## Sr2Ag(101) (I4/mcm), thickness t = 7.9 Å
HSE12s results
computed electronic band gap: 0.0 eV

## Hf5Zn(010) (Cmmm), thickness t = 19.4 Å
r2SCAN results
mean nearest-neighbour distance: 3.022 Å
extent of the slab's atomic coordinates along the surface normal: 17.13 Å
shortest interatomic contact: 2.958 Å

## Sc2RhPd(110) (P4/mmm), thickness t = 11.3 Å
v2-sregTM results
E_vac − EF: 4.0 eV

## Sr2PdZn3Ga4 (C222), Ge substituting for Ga (site 2 of 3), 1 in 12
HSE06 results
DOS within ~0.4 eV of EF: 0.351 states/eV per atom